clean Mo(110) surface, band of the N-C stretch of CH2 bonded to two Mo and N (mixed with the N-C stretch of CH3 bonded to N; one mode per cell) at the reacting site after the step NMe2* → MeN=CH2* + H* (earlier: NMe2 is adsorbed alone), 1.1 nm² supercell by PBEsol (remark: the product may have lower forms) => average length of the stretching bonds 1.439 angstrom
AlTi₂C [No. 194], interstitial tungsten (Wᵢ) diffusion by r2SCAN => m_W at the TS 0 μ_B, relaxation volume at the saddle point 9.8 Å^3, d_min(W-Al) at the TS 2.45 angstrom, d_min(W-Ti) at the TS 2.58 angstrom
GaN(10-10), with one NH2 on each top Ga and one H on each top N, after replacing 2.0 NH2 per nm² by Br, reaction NH2(surface) + 1/2 Br2(g) → Br(surface) + 1/2 N2(g) + H2(g), 0.99 nm² cell by RPBE//r²SCAN+rVV10 (remark: not checked against measurements) => average reaction energy from zero to this coverage -0.75 eV
Sn-substituted Pca2₁ ZrO₂, 6.25% of cation sites, uniform switching through the tetragonal structure, (001) film, ε_biax = -2%, one quasirandom Zr₃₀Sn₂O₆₄ cell by r²SCAN+rVV10 (remark: not checked against measurements) => ferroelectric switching energy barrier 46.2 meV per formula unit, energy difference between the reversed and initial states at fixed dopant positions 0.7 meV per formula unit, spontaneous polarisation along c, taken as half the switched charge 59.4 μC cm⁻²
addition reaction OsO₄ + CH₃OH → OsO₃(CH₃O)(OH) in the gas phase by r²SCAN-D4//ωB97X-D3(BJ) (remark: not checked against measurements) => enthalpic barrier at 298 K from infinitely separated reactants along the singlet reaction path 77.1 kJ/mol
hydroxylated anatase TiO₂(001) surface (4.7 terminal OH/nm²), Cl atom (bonded to Hf, and to Ti of the surface; one of 3 alike) of intact adsorbed HfCl4, surface concentration Γ = 0.78 nm⁻² by r²SCAN ΔSCF on r²SCAN+rVV10 geometries (remark: its lab check passed, but had no case like this; the real surface's full reconstruction is left out) => BE(Cl 2p3/2) relative to E_vac of the surface prior to adsorption (single-line experimental calibration) 204.25 eV
Cu [No. 225], cleavage along a (100) plane doped with Ti at Cu sites, 3.92 Ti atoms/nm² (1 per 4 primitive surface cells), charge-neutral supercell, cleaved between atomic layers 1.79 Å apart by r2SCAN => rigid decohesion energy at an opening of 0.25 Å 0.260 J m⁻², rigid decohesion energy at an opening of 0.45 Å 0.650 J m⁻², rigid decohesion energy at an opening of 0.65 Å 1.120 J m⁻², rigid decohesion energy at an opening of 0.9 Å 1.694 J m⁻², rigid decohesion energy at an opening of 1.4 Å 2.595 J m⁻², rigid decohesion energy at an opening of 2.2 Å 3.326 J m⁻²
gas-phase dissociative ionization e⁻ + BF3(PMe3) → BF3⁺ + PMe3 + 2 e⁻ by CCSD(T)//ωB97X-D3(BJ) (remark: not checked against measurements) => thermochemical threshold Eth(0 K) 16.25 eV